Computed values

| compound | symmetry | case | theory | result |
|---|---|---|---|---|
| cubic perovskite BaMoO3 | Pm-3m | at 15 GPa | PBE | density of states within about 0.2 eV of the Fermi level 0.352 states/eV per atom |
| ordered RuCl0.5Br2.5 | Amm2 | - | PBE+D3(BJ) | lattice constant a 5.794 Å; lattice constant b 11.09 Å; lattice constant c 6.322 Å; density 5.209 g/cm³; mean distance to the nearest neighbour 2.449 Å; shortest distance from Br to its first shell of neighbours 2.486 Å |